Computed values

[HSE06] β-Si3N4 [P63/m], Nb on Si's site, charge +1 (remark: its small supercell probably lowers the symmetry): interatomic separation r(Nb-N) for the 2 N atoms closest to Nb = 1.90 Å, Nb–N stretching force constant for the 2 nearest N neighbors = 22.2 eV/Å², Nb–N distance (3rd to 4th nearest N atoms) = 1.91 Å, Nb–N bond-stretching force constant k (3rd–4th closest N atoms) = 20.5 eV/Å²